compound	symmetry	system	functional	remark	result
hexagonal Laves phase MgIr$_2$	-	after r2SCAN structural relaxation	HSE06 + Boltzmann transport with a constant mean free path	the same calculation in r2SCAN missed its lab check	ordinary low-field Hall coefficient R$_H$ for B ∥ a at 295 K (negative for electrons) 3.12 ×10⁻¹⁰ m³/C; low-field ordinary R$_H$ (295 K, H ∥ c) 1.48 ×10⁻¹⁰ m³/C; direction-averaged ordinary low-field Hall coefficient R$_H$ at 295 K (negative for electrons) 2.57 ×10⁻¹⁰ m³/C
H atom transfer from adsorbed CH$_3$NH$_2$ to the Si-terminated (112) surface of tetragonal WSi$_2$, leaving CH$_2$NH$_2$*	-	-	optB88-vdW//rev-vdW-DF2	the same calculation in rev-vdW-DF2 missed its lab check	intrinsic activation energy of the surface step, from the adsorbed reactant 1.63 eV; transition-state energy referenced to the vapor-phase reactant 0.36 eV
substitutional silicon on an tantalum site in a-Ta$_4$N$_5$	-	average over sites	r²SCAN	not checked against measurements; a learned potential made the glass; sites were chosen for an easy hop of the host's atom	hopping barrier to a neighbouring vacant Ta site 0.58 eV
the reaction AlH2(N(CH3)3)* → AlH(N(CH3)3)* + H* on Co(0001)	-	-	harmonic transition-state theory on rev-vdW-DF2	this method missed its lab check on barriers	log10(k$_1$/s⁻¹), forward step, T = 200 °C 13.0; log10(k$_1$/s⁻¹), forward step, T = 300 °C 13.1; log10(k$_1$/s⁻¹), forward step, T = 400 °C 13.1; log10 of the reverse reaction rate per site in s⁻¹ at unit coverages and 300 °C 11.9
diamond cubic Si	Fd-3m	interstitial Fe next to interstitial H, charge +1, Cs symmetry, local vibrational mode: the highest of 2, mainly a stretch of Si-H	RPBE at r2SCAN's lattice	-	ω$_{harm}$ (64-site cell, 1 k-point) 1266 cm^-1
gas-phase reaction CH3CH(CH3)NC(CH3)NC(CH3)CH3 → CH3CHNC(CH3)NC(CH3)CH3 + CH3	-	-	r2SCAN+rVV10//PBE0-D3(BJ)	not checked against measurements	enthalpy of reaction at 298 K 267.0 kJ mol⁻¹
Ta(C2H4)Cl4 adsorbed on Al-terminated Al3Ta(110)	-	-	RPBE//rev-vdW-DF2	the same calculation in rev-vdW-DF2 missed its lab check	E$_f$ (vs. Ta(s), CH$_4$(g), HCl(g), H$_2$(g)) -1.45 eV
one ruthenium atom on an unsupported, defect-free monolayer of 1H-WS$_2$	-	-	RPBE on r2SCAN+rVV10 geometries	the same calculation in r2SCAN+rVV10 missed its lab check	maximum binding energy over all sites, relative to the free atom (positive = bound) 1.93 eV; energy of the transition state for crossing the sheet, with the free atom as zero 2.49 eV
thermal atomic layer deposition of NbSi$_2$ from NbI$_5$, followed by Si$_2$Cl$_6$ and then H$_2$, on the Si-terminated NbSi$_2$(10$\bar{1}$2) surface	-	doses: 10 Pa for 2 s then 100 Pa for 10 s then 100 Pa for 10 s, with 5 s purges	a mean-field microkinetic model on r2SCAN+rVV10//rev-vdW-DF2 (worse than guessing on published processes)	this model missed its lab check; saturation is unsure, as dense layers rebuild the surface; no growth of NbSi2, with solid Nb3I8 favoured; that may be false, as this functional puts deposition too far uphill	net Nb loading per cycle at T = 100 °C 0.00 atoms/nm²; net Si loading per cycle at T = 100 °C 0.00 atoms/nm²
rhombohedral antimony telluride	-	S$_\text{Te}$, substitutional on Wyckoff letter c (multiplicity 6), antimony coordination number 3, mean neighbour distance 3.00 Å	r2SCAN+rVV10	-	Bader charge on S for defect charge state q = 0 -0.80 e
O interstitial at the asymmetric 77° (9 $\bar{5}$ $\bar{4}$ $\bar{3}$)/($\bar{3}$ 8 $\bar{5}$ $\bar{7}$) grain boundary in hcp Ru	-	number 110 of 116 candidate sites, most stable first, ranked by a machine-learned force field, solute areal density 1.09 nm⁻²	LAK + Landauer transport	the same calculation in r2SCAN missed its lab check on pure metals' clean boundaries	change in specific resistance relative to the clean grain boundary 0.028 fΩ m²; specific resistance 0.741 fΩ m²; ⟨R⟩ for electrons impinging from the (9 $\bar{5}$ $\bar{4}$ $\bar{3}$) grain 52.3 %; ⟨R⟩ for electrons impinging from the ($\bar{3}$ 8 $\bar{5}$ $\bar{7}$) grain 56.0 %; ballistic Landauer conductance per unit area 0.7309 ×10¹⁵ S/m²
Br atom loss from gaseous SiClBr$_2$I to form SiClBrI	-	-	r2SCAN-D4//ωB97X-D3(BJ)	not checked against measurements	BDE(0 K) 3.64 eV
interstitially incorporated Cu in amorphous W$_{36}$Si$_{14}$N$_{50}$	-	relaxed from the largest voids, site-averaged	r²SCAN	not checked against measurements; a learned potential made the glass; the glass settled further at some sites	solution energy with bulk copper as the reference state 0.49 eV
the reaction TiCpCl3* → TiCl3* + (Cp)* on Si-terminated TiSi(210) (axes b < c < a)	-	-	harmonic transition-state theory on r2SCAN+rVV10//rev-vdW-DF2	the same calculation in rev-vdW-DF2 missed its lab check on barriers; DFT didn't follow the whole path	log10(k$_1$/s⁻¹), forward step, T = 200 °C 4.5; log10(k$_1$/s⁻¹), forward step, T = 300 °C 6.0; log10(k$_1$/s⁻¹), forward step, T = 400 °C 7.0; log10 of the reverse reaction rate per site in s⁻¹ at unit coverages and 300 °C 3.4; log10 of the reactive uptake coefficient per gas-surface collision at T = 300 °C 0.0
α-quartz silica	-	F$_\text{i}$, charge -1, atom: F with 1 Si at 1.72 Å, part of the defect	r²SCAN	-	ground-state q$_{Bader}$(F) -0.88 e
fluorinated α-Al$_2$O$_3$(0001), θ(F) = 15.3 nm⁻²	-	ligand transfer F* + Si(CH3)3(NMe2) → NMe2* + SiF(CH3)3, which hands NMe2 to a top Al atom (originally bonded to 3 O and 3 F), in-plane supercell area: 1.37 nm2	r2SCAN+rVV10	-	N-Al separation at the saddle point (bond formed in the reaction) 1.81 Å; Si-F separation at the saddle point (bond formed in the reaction) 1.94 Å; Si-N separation at the saddle point (bond broken in the reaction) 2.41 Å; F-Al separation at the saddle point (bond broken in the reaction) 1.75 Å; lower bound for the TS imaginary mode (magnitude) 146 cm^-1